Calculated properties

When interstitial-type H defect near the interface of a monoclinic HfO2(001) layer on non-crystalline SiO2 (6.3 Å inside a-SiO2 from interface 1, coordinated by 1 O (q = +1) or 1 Si (q = -1)) is calculated with HSE06 hybrid DFT (remark: one site in one model), the integrated spin density in charge state 0 is 1 μ_B, the IAO charge on the hydrogen atom (q = 0) is 0.01 e and the largest atomic Hirshfeld spin population, on H, charge state 0 is 0.84 μ_B.
When an O vacancy with 2 neighboring O replaced by 2 N, near the a-HfO2/a-In2O3 interface (in the amorphous In2O3, 2.4 Å away from interface 1) is calculated with HSE06 hybrid DFT (remark: one site in one model), the integrated spin density in charge state 0 is 0.00 μ_B.